Computed values

At the DFT (r2SCAN) level, Ni migration in bulk fcc Ag (remark: this method missed its lab check) shows a total activation energy for diffusion of 1.64 eV. At the scalar-relativistic CCSD(T) level, the chromium–tantalum neutral-atom pair in isolation (lowest state found, head-on (180° c.m. scattering), c.m. energies) (remark: not checked against measurements) shows a minimum interatomic separation R_min in a collision at 300 eV of 0.832 Å, a minimum interatomic separation R_min in a collision at 1000 eV of 0.626 Å and a minimum interatomic separation R_min in a collision at 3000 eV of 0.4518 Å.